DFT results

| Formula | Space group | Theory | Valence spin splitting [meV] | Valence spin splitting coefficient α [eV Å] | Conduction spin splitting [meV] | Conduction spin splitting coefficient α [eV Å] |
|---|---|---|---|---|---|---|
| CsBr4Cl | I41/amd | r²SCAN+SOC | 0.00 | 0.00 | 0.00 | 0.00 |